First-principles data

crystal  space group  case  functional  remark  result
NbMo3S8  Imm2, #44  -  GGA-PBE  doubtful  density of states within about 0.4 eV of the Fermi level 0.237 states/eV per atom
ordered NiGe0.125Si0.875  Cm, #8  -0.5% isotropic strain within the (001) plane  DFT-LDA  -  density of states within about 0.4 eV of the Fermi level 0.277 states/eV per atom
HfWS5  Pmn21  at 2.5 GPa  DFT-LDA  -  density of states within about 0.4 eV of the Fermi level 0.379 states/eV per atom
Zr3O  R32, #155  -  GGA-PBE  -  density of states within about 0.4 eV of the Fermi level 0.652 states/eV per atom; energy relative to the R-3c structure 0.27 meV/atom
SnZrNb2S8  P3m1, #156  +1.6% biaxial strain parallel to (0001), zero out-of-plane strain  DFT-LDA  -  density of states within about 0.4 eV of the Fermi level 0.368 states/eV per atom
ordered NbWS3.5Se0.5  P3m1, #156  uniaxial strain ∥ [1-100]: +3%  rev-vdW-DF2  doubtful  density of states within about 0.4 eV of the Fermi level 0.366 states/eV per atom
TaTi2C2Si  P-6m2, #187  uniaxial strain ∥ [11-20]: +1.6%  r²SCAN  -  density of states within about 0.4 eV of the Fermi level 0.347 states/eV per atom; energy relative to the unstrained cell 2.216 meV/atom; uniaxial stress, positive in tension 3.905 GPa
ordered TaPtS0.5Se3.5  Pm, #6  +2.25% biaxial strain parallel to (001), zero out-of-plane strain  optB88-vdW  -  density of states within about 0.4 eV of the Fermi level 0.371 states/eV per atom
NbRu2IrO8  Imm2  at 2.5 GPa  r²SCAN+D3(BJ)-ATM  -  density of states within about 0.4 eV of the Fermi level 0.454 states/eV per atom
Ca5Ge3H  I4/mcm, #140  -  PBE+D3(BJ)  doubtful  density of states within about 0.4 eV of the Fermi level 0.420 states/eV per atom
SnSi11  P3m1, #156  keeping the GeSi11 lattice  GFN1-xTB (tight binding)  -  density of states within about 0.4 eV of the Fermi level 0.105 states/eV per atom
W3AlC2  P63/mmc, #194  -  GGA-PBE  -  density of states within about 0.4 eV of the Fermi level 0.655 states/eV per atom
In2Ga4NSb5  P3m1, #156  -  GGA-PBEsol  -  density of states within about 0.4 eV of the Fermi level 0.212 states/eV per atom
SrHfRu2Ge2  Pmn21  +2% uniaxial strain along [010], other dimensions held  GGA-PBE  -  density of states within about 0.4 eV of the Fermi level 0.609 states/eV per atom; energy relative to the unstrained cell 1.396 meV/atom; uniaxial stress, positive in tension 1.403 GPa
V5Si3 (pentavanadium trisilicide)  P63/mcm, #193  -  WC  -  density of states within about 0.4 eV of the Fermi level 0.940 states/eV per atom; largest spin moment on one atom 0.001 μB
ordered PtGe0.125Si0.875  Pm, #6  +2.4% biaxial strain parallel to (001), zero out-of-plane strain  GGA-PBE  -  density of states within about 0.4 eV of the Fermi level 0.283 states/eV per atom; energy relative to the unstrained cell 19.55 meV/atom; mean in-plane stress, positive in tension 8.010 GPa